We ran r2SCAN+U on langasite Ba3Fe3NbSi2O14 and found that its energy of formation is -2.79 eV/atom.
We ran HSE06 hybrid DFT on Zn2GeO4 (zinc orthogermanate) [R-3, #148] and found that its energy of formation is -1.67 eV/atom.
When Ag2SnTe2Se [Cmc21, #36] is calculated with HSE06+D3, the energy of formation is -0.15 eV/atom.
When Pt6Cu5Sn [Immm, #71] is calculated with r2SCAN+rVV10, the energy of formation is -0.27 eV/atom.
When C6H5ON2Cl [P21/c, #14] is calculated with HSE06+D3, the energy of formation is -0.20 eV/atom.
We ran r2SCAN meta-GGA on Mg2PbN [P-3m1] and found that its energy of formation is -0.43 eV/atom.
When Y2O2(CN2) (yttrium oxide carbodiimide) [P-3m1, #164] is calculated with rev-vdW-DF2, the energy of formation is -2.32 eV/atom.
When chalcopyrite silver aluminum ditelluride is calculated with r2SCAN+rVV10, the energy of formation is -0.40 eV/atom.
We ran r2SCAN+U on SrNi2(AsO4)2 [R-3, #148] and found that its energy of formation is -1.81 eV/atom.
When Fe3Mo5N8 [C2/m, #12] is calculated with r2SCAN meta-GGA, the energy of formation is -0.43 eV/atom.
We ran r2SCAN meta-GGA on TlV3O8 [P21/m, #11] and found that its energy of formation is -2.34 eV/atom.
When Ta6Mo5Co [Immm, #71] is calculated with r2SCAN meta-GGA, the energy of formation is -0.18 eV/atom.
We ran r2SCAN+rVV10 on AgMg2AlTe4 [I-4] and found that its energy of formation is -0.70 eV/atom.
When CoTa2O6 [P42/mnm] is calculated with r2SCAN+U, the energy of formation is -2.81 eV/atom.
We ran r2SCAN0 on NaBa4Al2B8O18Br3 [P42nm, #102] and found that its energy of formation is -2.93 eV/atom.
We ran r2SCAN+U on Ba2CeCu4O8 [Cmmm, #65] and found that its energy of formation is -1.98 eV/atom.